DFT results

hafnium tin zirconium sulfide HfSnZr2S8 (space group P2/m); PBE+D3(BJ); lattice constant a 5.774 Å; lattice constant b 3.645 Å; lattice constant c 6.297 Å; density 4.612 g/cm³; mean distance to the nearest neighbour 2.553 Å; mean distance from Hf to its 6 nearest neighbours 2.543 Å
yttrium oxide (010) surface (space group Pbcn), 8.7 Å thick; rSCAN; calculated smallest direct gap 3.171 eV; vs experiment: bulk Y2O3 (Ia-3): band gap = 5.6 eV (approximate)
RuMnO4 (space group Cmmm); MACE-MPA-0 (machine-learned potential); bulk modulus 104 GPa
zinc gold germanide ZnAuGe2 (space group Pmn2_1); PBEsol; calculated band gap 0.0 eV
hexagonal zinc metatitanate, V(Zn)⁰ defect, simulation box of 40 atoms; PBEsol; calculated widest gap near the Fermi level 3.039 eV; calculated gap between filled and empty levels 0.000 eV; vs experiment: undoped ZnTiO3 (R-3): band gap = 3.1 eV
palladium nickel silicide PdNiSi (space group P31m), V(Si)⁰ defect (next to 6 Ni and 3 Pd), pure-element reservoirs, 27-atom supercell; PBE; defect formation energy 3.3 eV
scandium gallium aluminum nitride ScGaAl2N4 (space group Pm), V(N)⁰ defect (next to 1 Al, 2 Ga and 1 Sc), simulation box of 32 atoms; HSE06; calculated widest gap near the Fermi level 1.509 eV; calculated gap between filled and empty levels 0.836 eV; net spin moment of the cell 0.999 μB; largest spin moment on one atom 0.166 μB
L12 PdAu3 (space group Pm-3m); PBE (remark: doubtful); density of states within about 0.4 eV of the Fermi level 0.377 states/eV per atom
Ga1 In1 P1 Sb1 (space group R3m), Zn(In) defect, 1 out of 7; PBE; density of states within about 0.4 eV of the Fermi level 0.170 states/eV per atom
barium strontium niobium oxide BaSrNb2O6 (space group P4/mmm), H(i)⁰ defect, pure-element reservoirs, 30-atom supercell; r²SCAN (remark: doubtful: it includes the strain energy of another functional's geometry); defect formation energy 1.3 eV
ordered SnS0.5Se0.5 (space group Amm2); rev-vdW-DF2 (remark: doubtful: the k-points may have missed a band edge, or a crossing of bands); hole mass (harmonic mean over directions) 0.113 m_e
CaAl2Si2-type BaCd2As2 (space group P-3m1), Al substituting for Cd, 8.33% Al; PBE; lattice constant a 4.602 Å; lattice constant c 7.692 Å; mean distance from the doped site to its 4 nearest neighbours 2.593 Å; change in volume per atom -0.291 %
orthorhombic ditungsten carbide; PBE; calculated band gap 0.0 eV; vs experiment: band gap = 0 eV (orthorhombic, metallic, no gap)
Be-Cu compound Be3Cu (space group C2/m), V(Cu)⁰ defect, 24-atom supercell, Cu-rich conditions; revPBE (remark: doubtful: it includes the strain energy of another functional's geometry); defect formation energy 0.9 eV
ordered Hf0.5Ti0.5Ge (space group Pmma); PBEsol; energy of formation -0.5 eV/atom
titanium platinum silicide TiPtSi2 (space group Pmn2_1), (100) surface, 7.1 Å thick; PBE; density of states within about 0.2 eV of the Fermi level 0.618 states/eV per atom
rutile-type silica (100) surface, 10.6 Å thick; LDA; ionization energy 9.1 eV; vs experiment: SiO2 (amorphous): ionisation energy = 9.4 eV
rucklidgeite (PbBi2Te4), two-dimensional crystal, 2-layer; BLYP; ionization energy 4.8 eV
NbBiCl (space group P3m1); rev-vdW-DF2; lattice constant a 3.254 Å; lattice constant c 7.655 Å; density 7.981 g/cm³; mean distance to the nearest neighbour 2.708 Å; mean spacing of the layers 7.655 Å
Ge3 S1 Se1 Te1 (space group Cm), O(i)⁰ defect, simulation box of 24 atoms; PBEsol; largest shift of a host atom 0.608 Å
ordered Na0.5K0.5Cl (11-20) surface (space group R-3m), 8.5 Å thick; PBE; ionization energy 6.1 eV
ordered CdS0.5Se0.5 (space group P3m1), As(S) defect, 1 out of 9; PET-OMat-S (machine-learned potential); substitution energy 1.7 eV
TiMo2 (space group Fmmm); PET-OMat-S (machine-learned potential); energy of formation -0.1 eV/atom
2H delafossite copper indium oxide (11-20) surface, 8.2 Å thick; LDA; calculated smallest direct gap 0.347 eV
Ga2AlAsSb2, (010) film, about 9 Å thick ({100} on the underlying tetragonal axes); TPSS; electron affinity 3.9 eV
rock-salt zirconium carbide, N(C) defect, 1 out of 16; LDA; density of states within about 0.4 eV of the Fermi level 0.167 states/eV per atom
η-AuSn4 (001) surface (space group Ccce), 13.0 Å thick; optB88-vdW; work function 4.2 eV
titanium cobalt gold germanide Ti2CoAuGe2 (space group Pmn2_1), (100) surface, 3.8 Å thick; PBEsol; electron affinity 4.5 eV
AuAg (space group Pmmn), (010) surface, 6.1 Å film; PBE+D3(BJ) (remark: doubtful: it includes the strain energy of another functional's geometry); surface energy 1.5 J/m2
As4 Ga1 In4 P1 (100) surface (space group I-4m2), 8.4 Å thick; revTPSS; ionization energy 4.9 eV
Ru1 Se1 Te1 (100) surface (space group Pmn2_1), 9.9 Å thick; BLYP; electron affinity 4.6 eV
InGaO2 (space group P3m1); LDA (remark: doubtful); density of states within about 0.2 eV of the Fermi level 0.119 states/eV per atom